Simulation summary

compound; symmetry; method; calculated electronic band gap [eV]
MgSc₂O₄; Fd3̄m; PBE0; 6.50
YMnSi; Pnma; r²SCAN; 0.00